Compound	Space group	Case	Theory	Result
tetragonal Zr-Mo-Ga compound Zr4MoGa3	I4/mcm, #140	P = 4 GPa	DFT (PBEsol)	density of states within about 0.4 eV of the Fermi energy 0.885 states/eV per atom
trigonal titanium tantalum chromium carbide (Ti4TaCrC4)	P3m1, #156	-	r2SCAN meta-GGA	density of states within about 0.2 eV of the Fermi energy 0.460 states/eV per atom; degree of spin polarisation around EF -1.34 %
CaNb2In4	I4/mmm	-	DFT (PBEsol)	bulk elastic modulus 94 GPa
triclinic C8H12N4	P-1, #2	P = 0.5 GPa	r2SCAN-L	theoretical minimum vertical band gap 3.181 eV